Calculated properties

According to BEEF-vdW, the (10-10) CuMgAs surface (P6_3mc) (slab thickness = 17.7 Å) (remark: doubtful) has a work function of 4.69 eV.

According to MS1, a slab cut parallel to the (0001) plane of Hf2Se (thickness ≈ 12 Å, Zr substituted for the outermost Hf) has a work function of 4.08 eV.

According to HSE06 hybrid DFT, the (010) RbSb surface (P2_1/c) (slab thickness = 17.9 Å) has a work function of 3.02 eV.

According to BEEF-vdW, the Br_Te defect (site 3 of 4) in a sheet of ordered HfSe1.2Te0.8 (site fraction 1/8) has a work function of 4.94 eV.